Formula, Space group, Functional, Result
SrMgAu2, R-3m, r2SCAN, real part of the dielectric function at 633 nm -9.1; imaginary relative permittivity (2nk) at 633 nm 9.4
LaHf2F11, Ibam, HSE06, computed band gap Eg 9.01 eV
CsRb2As2, C2/m, r2SCAN+rVV10, cell volume per atom 37.0 Å3/atom
Co5Pt6Cu, Cmmm, r2SCAN, Fermi-level DOS projected onto Co 3d orbitals (per eV per Co atom) 0.92; Fermi-level DOS projected onto Pt 5d orbitals (per eV per Pt atom) 0.34; Fermi-level DOS projected onto Cu 3d orbitals (per eV per Cu atom) 0.24